Computed values

Crystal; Symmetry; Case; Theory; Remark; Result
BaGa4O7; Pmn21; -; PBEsol+D3; doubtful: it includes the strain energy of another functional's geometry; formation enthalpy -2.23 eV per atom
MoO₆Sn₂; P4₂/mnm; -; LAK; doubtful: it includes the strain energy of another functional's geometry; formation enthalpy -2.07 eV per atom
alpha-O₄Sr₂V; -; -0.5% biaxial strain in the (100) plane; GGA-PBEsol; -; magnetic moment per atom 0.12 μB/atom
AsBiCa₂OSr₂; I4mm; +3% biaxial strain in the (110) plane; r²SCAN; -; "strong-absorption onset (α = 10 μm⁻¹) 2.257 eV; R at 589 nm 30.02 %; refractive index n (λ = 589 nm) 3.394; refractive index n (λ = 193 nm) 1.243; extinction coefficient κ (λ = 193 nm) 1.685"